Simulation summary

According to r2SCAN+rVV10, TiN (100) on YN (100) has a shortest distance across of 2.42 Å and an interface dipole of 0.224 eV. According to r2SCAN+rVV10, ScAl3 (100) on tetragonal HfO2 (001) has a shortest distance across of 1.81 Å and an interface dipole of 0.138 eV. At the r2SCAN+rVV10 level, R-3 CrCl3(0001) on Fd-3m Si(111) shows a shortest distance across of 3.41 Å. At the r2SCAN+rVV10 level, Fm-3m Co(110) on P63/mmc MoTe2(0001) shows a shortest distance across of 2.45 Å and an interface dipole of 0.249 eV. According to r2SCAN+rVV10, TaO2 (100) on AlF3 (01-12) has a shortest distance across of 1.88 Å and an interface dipole of -2.41 eV. At the r2SCAN+rVV10 level, Cu (110) on Cu2GeS3 (010) shows a shortest distance across of 2.23 Å and an interface dipole of -0.650 eV. At the r2SCAN+rVV10 level, Immm Ti3B4(001) on Fm-3m Na2Te(111) shows a shortest distance across of 3.00 Å and an interface dipole of 2.18 eV. At the r2SCAN+rVV10 level, Al (110) on hexagonal Si3N4 (10-10), lattice match 2 shows a shortest distance across of 2.03 Å and an interface dipole of -0.282 eV. At the r2SCAN+rVV10 level, LaSe (100) on CdTe (100) shows a shortest distance across of 3.19 Å and an interface dipole of -1.14 eV. At the r2SCAN+rVV10 level, Pt (111) on Ba3As2O8 (0001) shows a shortest distance across of 2.95 Å and an interface dipole of 2.25 eV. According to r2SCAN+rVV10, SrF2 (111) on cubic C (110) has a shortest distance across of 1.45 Å and an interface dipole of -1.10 eV. According to r2SCAN+rVV10, HoTe (100) on Sb2Se3 (100) has a shortest distance across of 2.69 Å and an interface dipole of -0.780 eV.